Compound & Symmetry & System & Method & Remark & Average volume per atom [A^3/atom] \\
\hline
Ta3Ru & P4/mmm, no. 123 & - & hybrid DFT (HSE06) & - & 17 \\
InAsO4 & I4_1/a, no. 88 & - & DFT (r2SCAN) & - & 11 \\
InAl4N2P3 & R3m, no. 160 & - & DFT (r2SCAN) & - & 17 \\
ordered Hg0.75Zn0.25S0.5Te0.5 & Pmm2, no. 25 & (001) in-plane biaxial strain of -1.2% & Stillinger-Weber (force field) & - & 27 \\
MgPb3SnSe5 & R3m & - & hybrid DFT (HSE06) & - & 27 \\
spinel Fe2PbO4 & - & - & SevenNet-0 (machine-learned potential) & not the ground state & 13 \\
Zr2AgCu & P4mm, no. 99 & - & r²SCAN+SOC & - & 19 \\
ScZr2HgN & P4/mmm, no. 123 & - & rev-vdW-DF2 & - & 18 \\